First-principles data

When AuCoNi2Sn4 intermetallic (P2/m, no. 10) is calculated with DFT-r2SCAN (remark: doubtful: it includes the strain energy of another functional's geometry), the energy of mixing from AuNi3Sn4 and AuCo3Sn4 in the P2/m structure is -13.70 meV/atom.